formula	space group	theory	volume [Å³ per atom]
PbMg3SeTe3	P3m1	PET-MAD-S 1.6 (machine-learned potential)	34.6
ScPtPd2	P4/mmm	PBEsol	15.3